Simulation summary

orthorhombic iron(II) oxide [Ama2]
functional: r2SCAN+U
density: 5.91 g/cm³
energy above competing phases: 167 meV/atom
observed: FeO (cubic, Fm-3m): density = 5700 kg/m³ (298 K)

hexagonal Ti$_{3}$Sc$_{2}$YB$_{12}$ [P6/mmm]
functional: DFT-r2SCAN
density: 4.37 g/cm³
energy above competing phases: 13 meV/atom
cohesive energy: 6.52 eV/atom
states at Fermi level: 0.24 per eV per atom

tetragonal zirconium silicon sulfide [P4/nmm]
functional: DFT-r2SCAN
density: 4.90 g/cm³
energy above competing phases: -102 meV/atom
states at Fermi level: 0.12 per eV per atom
observed: density = 4.91 g/cm³ (tetragonal, directly measured density)

orthorhombic Pt$_{2}$CdCuO$_{6}$ [Cmmm]
functional: r2SCAN+U
density: 9.61 g/cm³
energy above competing phases: -23 meV/atom

Rb2GaAlSn4 [Cc]
functional: DFT-r2SCAN
density: 5.02 g/cm³
energy above competing phases: 75 meV/atom
cohesive energy: 2.78 eV/atom

CsCl-type CoSc
functional: DFT-r2SCAN
density: 5.59 g/cm³
energy above competing phases: -79 meV/atom
cohesive energy: 4.66 eV/atom
states at Fermi level: 0.29 per eV per atom

orthorhombic MoNb$_{2}$O$_{8}$ [Cmm2]
functional: r2SCAN+rVV10
density: 5.20 g/cm³
energy above competing phases: 5 meV/atom
cohesive energy: 6.47 eV/atom

orthorhombic AlRe$_{2}$B$_{2}$ [Cmmm]
functional: r2SCAN+rVV10
density: 13.30 g/cm³
energy above competing phases: 164 meV/atom
cohesive energy: 6.72 eV/atom
states at Fermi level: 0.26 per eV per atom